DFT results

orthorhombic Ag2 Ra1 S4 Si1 [I222] by DFT-HSE06 -> computed energy gap 2.06 eV